Ir2Co5 (C2/m) was studied in r2SCAN, where its density of states within about 0.2 eV of the Fermi energy equals 0.977 states/eV per atom, its spin polarization ratio near the Fermi energy equals -54.70 % and its largest atomic spin magnetic moment equals 1.956 μB.